DFT results

formula, symmetry, theory, direct absorption edge (α = 1 μm⁻¹) [eV], theoretical blueshift of the absorption onset from the bandgap [eV], direct absorption edge (α = 10 μm⁻¹) [eV], direct absorption coefficient at 589 nm [per μm], maximum theoretical PV efficiency for a 0.5-micrometer-thick absorber (direct absorption only) [%]
Rb3TiF8, Cmcm, r²SCAN shifted to the HSE06 gap, 5.15, 0.68, 5.61, 0.00, 0.0